First-principles data

Within r²SCAN with a full core hole, an O atom (of a hydroxyl; neighbours In at 2.11 Å (which has 5 O), In at 2.25 Å (5 O), In at 2.31 Å (6 O); H at 0.989 Å; 0.99 Å from the defect) at interstitial H (charge +1; as a hydroxyl; nearest metals In at 2.5 Å, In at 2.6 Å, Ga at 2.6 Å, In at 2.6 Å and In at 2.7 Å) in In-Ga-O in the amorphous phase (In:Ga at. ratio 2:1) (1 eV broadening applied, energy calibrant: measured ZnO peak) (remark: not checked against measurements; a learned potential made the glass) is found to have a peak cross-section of the O K-edge absorption (1st of 3 peaks) of 1.10 Mb, a peak cross-section of the O K-edge absorption (2nd of 3 peaks) of 1.48 Mb and a peak cross-section of the O K-edge absorption (3rd of 3 peaks) of 0.82 Mb. An O atom (neighbours Zn at 1.95 Å (which has 4 O), Zn at 1.97 Å (4 O), Zn at 1.99 Å (4 O), Zn at 2.01 Å (4 O); 2.16 Å from the defect) at an O vacancy (charge +2; the missing O was bonded to 4 Zn; nearest metals Zn at 2.1 Å, Zn at 2.4 Å, Zn at 2.5 Å, Zn at 2.5 Å and Zn at 3.0 Å) in Ga-Zn-O in the amorphous phase (Ga:Zn at. ratio 1:5) (1 eV broadening applied, energy calibrant: measured ZnO peak) was studied in LAK with a full core hole on r²SCAN geometries (remark: not checked against measurements; a learned potential made the glass), where its peak cross-section of the O K-edge absorption (1st of 3 peaks) equals 0.97 Mb, its peak cross-section of the O K-edge absorption (2nd of 3 peaks) equals 0.73 Mb and its peak cross-section of the O K-edge absorption (3rd of 3 peaks) equals 0.47 Mb. An O atom (neighbours Ga at 1.90 Å (which has 4 O), Ga at 1.92 Å (4 O), In at 2.08 Å (4 O); 2.44 Å from the defect) at an O vacancy (charge 0; the missing O was bonded to 3 Ga; nearest metals Ga at 1.4 Å, Ga at 1.7 Å, Ga at 2.0 Å, Ga at 3.3 Å and Ga at 3.7 Å) in a-In–Ga–Zn–O with cation ratio In:Ga:Zn = 1:4:1 (1 eV broadening applied, energy calibrant: measured ZnO peak) was studied in r²SCAN with half a core hole (remark: not checked against measurements; a learned potential made the glass; includes a lasting rearrangement of the glass), where its peak cross-section of the O K-edge absorption (1st of 3 peaks) equals 0.92 Mb, its peak cross-section of the O K-edge absorption (2nd of 3 peaks) equals 1.57 Mb and its peak cross-section of the O K-edge absorption (3rd of 3 peaks) equals 0.45 Mb. An O atom (neighbours In at 2.11 Å (which has 5 O), In at 2.25 Å (6 O), In at 2.30 Å (5 O), In at 2.34 Å (6 O); 2.25 Å from the defect) at an O vacancy (charge +2; the missing O was bonded to 4 In; nearest metals In at 2.3 Å, In at 2.7 Å, In at 2.7 Å, In at 2.8 Å and In at 3.4 Å) in In-Zn-O in the amorphous phase (In:Zn at. ratio 5:1) (1 eV broadening applied, energy calibrant: measured ZnO peak) was studied in r²SCAN with a full core hole (remark: not checked against measurements; a learned potential made the glass), where its peak cross-section of the O K-edge absorption (1st of 2 peaks) equals 1.38 Mb and its peak cross-section of the O K-edge absorption (2nd of 2 peaks) equals 0.74 Mb. Within LAK with a full core hole on r²SCAN geometries, an O atom (of a hydroxyl; neighbours In at 2.18 Å (which has 5 O), In at 2.18 Å (6 O), In at 2.39 Å (6 O); H at 0.976 Å; 0.98 Å from the defect) at interstitial H (charge +1; as a hydroxyl; nearest metals In at 2.5 Å, In at 2.6 Å, In at 2.7 Å, Ga at 2.8 Å and Ga at 2.8 Å) in In-Ga-O in the amorphous phase (In:Ga at. ratio 1:1) (1 eV broadening applied, energy calibrant: measured ZnO peak) (remark: not checked against measurements; a learned potential made the glass; includes a lasting rearrangement of the glass) is found to have a peak cross-section of the O K-edge absorption (1st of 2 peaks) of 1.37 Mb and a peak cross-section of the O K-edge absorption (2nd of 2 peaks) of 0.96 Mb. Within r²SCAN with half a core hole, an O atom (neighbours Zn at 2.00 Å (which has 4 O), Zn at 2.00 Å (3 O), Zn at 2.14 Å (4 O), In at 2.22 Å (6 O); 3.25 Å from the defect) at an O vacancy (charge 0; the missing O was bonded to 4 Zn; nearest metals Zn at 1.6 Å, Zn at 1.8 Å, Zn at 1.8 Å, Zn at 2.2 Å and Zn at 2.7 Å) in In-Zn-O in the amorphous phase (In:Zn at. ratio 1:5) (1 eV broadening applied, energy calibrant: measured ZnO peak) (remark: not checked against measurements; a learned potential made the glass; it may ionize in a larger cell) is found to have a peak cross-section of the O K-edge absorption (1st of 3 peaks) of 0.98 Mb, a peak cross-section of the O K-edge absorption (2nd of 3 peaks) of 0.94 Mb and a peak cross-section of the O K-edge absorption (3rd of 3 peaks) of 0.69 Mb. An O atom (neighbours Ga at 1.86 Å (which has 4 O), Zn at 1.96 Å (5 O), In at 2.22 Å (6 O), In at 2.30 Å (5 O); 1.55 Å from the defect) at an O vacancy (charge +2; the missing O was bonded to 3 In and 1 Zn; nearest metals In at 1.8 Å, Zn at 2.2 Å, In at 2.4 Å, In at 2.6 Å and Zn at 3.3 Å) in a-InGaZnO4 model prepared by cooling at 270 K/ps (1 eV broadening applied, energy calibrant: measured ZnO peak) was studied in r²SCAN with half a core hole (remark: not checked against measurements; a learned potential made the glass; includes a lasting rearrangement of the glass), where its peak cross-section of the O K-edge absorption (1st of 2 peaks) equals 1.30 Mb and its peak cross-section of the O K-edge absorption (2nd of 2 peaks) equals 0.58 Mb. Within LAK with a full core hole on r²SCAN geometries, an O atom (neighbours Ga at 1.85 Å (which has 5 O), Zn at 1.88 Å (4 O), Zn at 1.95 Å (4 O)) in amorphous Ga-Zn oxide (Ga:Zn = 2:1) (defect-free, quenched sample 7, 1 eV broadening, energy scale calibrated to ZnO's measured peak) (remark: not checked against measurements; a learned potential made the glass) is found to have a peak cross-section of the O K-edge absorption (1st of 4 peaks) of 1.12 Mb, a peak cross-section of the O K-edge absorption (2nd of 4 peaks) of 0.88 Mb, a peak cross-section of the O K-edge absorption (3rd of 4 peaks) of 0.54 Mb and a peak cross-section of the O K-edge absorption (4th of 4 peaks) of 0.40 Mb. An O atom (neighbours Ga at 1.82 Å (which has 5 O), In at 2.10 Å (5 O), In at 2.21 Å (5 O)) in In-Ga-O in the amorphous phase (In:Ga at. ratio 1:2) (pristine, quenched model 8, 1 eV broadening, energies calibrated against the measured ZnO peak) was studied in r²SCAN with half a core hole (remark: not checked against measurements; a learned potential made the glass), where its peak cross-section of the O K-edge absorption (1st of 4 peaks) equals 1.23 Mb, its peak cross-section of the O K-edge absorption (2nd of 4 peaks) equals 1.04 Mb, its peak cross-section of the O K-edge absorption (3rd of 4 peaks) equals 0.98 Mb and its peak cross-section of the O K-edge absorption (4th of 4 peaks) equals 0.37 Mb. An O atom (neighbours Ga at 1.88 Å (which has 4 O), Zn at 2.00 Å (4 O), Zn at 2.04 Å (4 O), Zn at 2.10 Å (4 O)) in amorphous In-Ga-Zn oxide (In:Ga:Zn = 1:3:6) (defect-free, quenched sample 7, 1 eV broadening, energy scale calibrated to ZnO's measured peak) was studied in LAK with a full core hole on r²SCAN geometries (remark: not checked against measurements; a learned potential made the glass), where its peak cross-section of the O K-edge absorption (the only peak) equals 1.21 Mb. Within r²SCAN with a full core hole, an O atom (neighbours Ga at 1.84 Å (which has 4 O), Ga at 1.87 Å (4 O), In at 2.17 Å (5 O); 2.86 Å from the defect) at an O vacancy (charge +2; the missing O was bonded to 2 Ga and 1 Zn; nearest metals Zn at 2.2 Å, In at 2.5 Å, Ga at 2.7 Å, Ga at 3.0 Å and Zn at 3.2 Å) in amorphous In-Ga-Zn oxide (In:Ga:Zn = 2:3:1) (1 eV broadening, energy scale calibrated to ZnO's measured peak) (remark: not checked against measurements; a learned potential made the glass) is found to have a peak cross-section of the O K-edge absorption (1st of 2 peaks) of 1.32 Mb and a peak cross-section of the O K-edge absorption (2nd of 2 peaks) of 0.41 Mb. Within LAK with a full core hole on r²SCAN geometries, an O atom (neighbours In at 2.03 Å (which has 5 O), In at 2.08 Å (3 O), In at 2.09 Å (5 O); 2.55 Å from the defect) at an O vacancy (charge 0; the missing O was bonded to 3 In; nearest metals In at 1.5 Å, In at 2.2 Å, In at 2.6 Å, In at 3.5 Å and Zn at 3.5 Å) in a-In–Ga–Zn–O with cation ratio In:Ga:Zn = 5:1:6 (1 eV broadening applied, energy calibrant: measured ZnO peak) (remark: not checked against measurements; a learned potential made the glass; includes a lasting rearrangement of the glass) is found to have a peak cross-section of the O K-edge absorption (1st of 4 peaks) of 0.70 Mb, a peak cross-section of the O K-edge absorption (2nd of 4 peaks) of 0.58 Mb, a peak cross-section of the O K-edge absorption (3rd of 4 peaks) of 0.57 Mb and a peak cross-section of the O K-edge absorption (4th of 4 peaks) of 0.50 Mb. Within r²SCAN with a full core hole, an O atom (neighbours Ga at 1.86 Å (which has 4 O), Ga at 1.98 Å (5 O), In at 2.18 Å (6 O), In at 2.26 Å (5 O); 3.97 Å from the defect) at an O vacancy (charge 0; the missing O was bonded to 2 In and 1 Ga; nearest metals In at 1.7 Å, In at 1.9 Å, Ga at 2.6 Å, Ga at 3.1 Å and Ga at 3.4 Å) in amorphous In-Ga-Zn oxide (In:Ga:Zn = 3:2:1) (1 eV broadening, energy scale calibrated to ZnO's measured peak) (remark: not checked against measurements; a learned potential made the glass) is found to have a peak cross-section of the O K-edge absorption (1st of 3 peaks) of 1.19 Mb, a peak cross-section of the O K-edge absorption (2nd of 3 peaks) of 0.74 Mb and a peak cross-section of the O K-edge absorption (3rd of 3 peaks) of 0.74 Mb. Within LAK with a full core hole on r²SCAN geometries, an O atom (neighbours Ga at 1.82 Å (which has 4 O), Zn at 1.90 Å (4 O), In at 2.10 Å (6 O)) in a-In–Ga–Zn–O with cation ratio In:Ga:Zn = 1:1:2 (pristine, quenched model 7, 1 eV broadening, energies calibrated against the measured ZnO peak) (remark: not checked against measurements; a learned potential made the glass) is found to have a peak cross-section of the O K-edge absorption (1st of 2 peaks) of 1.05 Mb and a peak cross-section of the O K-edge absorption (2nd of 2 peaks) of 0.64 Mb. Within r²SCAN with half a core hole, an O atom (neighbours In at 2.08 Å (which has 5 O), In at 2.10 Å (4 O), In at 2.27 Å (4 O), In at 2.30 Å (5 O); 2.69 Å from the defect) at an O vacancy (charge 0; the missing O was bonded to 3 In and 1 Zn; nearest metals Zn at 1.5 Å, In at 2.1 Å, In at 2.1 Å, In at 2.6 Å and In at 3.5 Å) in amorphous In-Ga-Zn oxide (In:Ga:Zn = 2:1:1) (1 eV broadening, energy scale calibrated to ZnO's measured peak) (remark: not checked against measurements; a learned potential made the glass; it may ionize in a larger cell) is found to have a peak cross-section of the O K-edge absorption (1st of 3 peaks) of 0.99 Mb, a peak cross-section of the O K-edge absorption (2nd of 3 peaks) of 0.90 Mb and a peak cross-section of the O K-edge absorption (3rd of 3 peaks) of 0.45 Mb. Within LAK with a full core hole on r²SCAN geometries, an O atom (neighbours Zn at 2.00 Å (which has 4 O), Zn at 2.03 Å (5 O), In at 2.13 Å (5 O), In at 2.19 Å (5 O)) in In-Zn-O in the amorphous phase (In:Zn at. ratio 1:2) (pristine, quenched model 3, 1 eV broadening, energies calibrated against the measured ZnO peak) (remark: not checked against measurements; a learned potential made the glass) is found to have a peak cross-section of the O K-edge absorption (1st of 4 peaks) of 1.04 Mb, a peak cross-section of the O K-edge absorption (2nd of 4 peaks) of 0.78 Mb, a peak cross-section of the O K-edge absorption (3rd of 4 peaks) of 0.48 Mb and a peak cross-section of the O K-edge absorption (4th of 4 peaks) of 0.41 Mb.